Q: What does r2SCAN and r2SCAN+rVV10 give for monoclinic GaAlSe<sub>3</sub> (No. 9) (remark: signs depend on the cell's orientation)?
A: The electro-optic coefficient r<sub>33</sub> is 7.75 pm/V, the electro-optic coefficient r<sub>11</sub> is -3.35 pm/V, the electro-optic coefficient r<sub>23</sub> is -2.80 pm/V, the electro-optic coefficient r<sub>21</sub> is 2.70 pm/V, the electro-optic coefficient r<sub>62</sub> is 2.66 pm/V and the electro-optic coefficient r<sub>42</sub> is -2.23 pm/V.